crystal & case & functional & remark & surface coverage giving the lowest energy per molecule, out of 3.23 and 4.84 [molecules/nm²] \\
\hline
bare Cu2O(111) & ordered monolayer of the carboxylic acid C19H38O2 (R-COOH → RCOO* + H*, R = octadecyl, H* on a surface anion) & r²SCAN+rVV10 on rev-vdW-DF2 geometries & this kind of calculation missed its lab check; a non-stoichiometric surface may be more stable; at one density or more, not every molecule is bonded to the surface; at one density or more, protons moved, so the layer isn't quite the equation's product; at one density or more, includes a rearrangement of the surface & 3.23 \\